Simulation summary

r²SCAN+rVV10 gives ZrBi2 [Pnnm] a density of 10.50 g/cc, a ΔE vs. competing phases of -29 meV per atom, a cohesive energy per atom of 4.08 eV atom⁻¹ and a density of states at the Fermi level of 0.21 per eV per atom.
r²SCAN+rVV10 gives SrRhSn4 [Cmcm] a density of 7.49 g/cc, a ΔE vs. competing phases of 26 meV per atom, a cohesive energy per atom of 4.11 eV atom⁻¹ and a density of states at the Fermi level of 0.40 per eV per atom.